## non-crystalline HfO2 with an areal fluorine density of 6.7 atoms nm⁻², MoO2Cl2 adsorbed on a full inhibitor layer of (dimethylamino)trimethylsilane (bound by SiMe3(NMe2) + F* → C2H6N* + SiC3H9F; 2.5 per nm²), 1.19 nm² supercell
transition-state theory on r2SCAN+rVV10 results
remark: not checked against measurements; one patch of a glass that a learned potential made; the slab has a lower form; with estimated vibrations
Arrhenius parameter E_a of molecular desorption at 400 °C: 1.29 eV
log10 of the pre-exponential for desorption of the adsorbed molecule without reaction, in s⁻¹, at 400 °C: 18.0
log10(k_des/s⁻¹) for molecular desorption at 250 °C: 5.6
log10(k_des/s⁻¹) for molecular desorption at 400 °C: 8.4
log10(k_des/s⁻¹) for molecular desorption at 550 °C: 10.1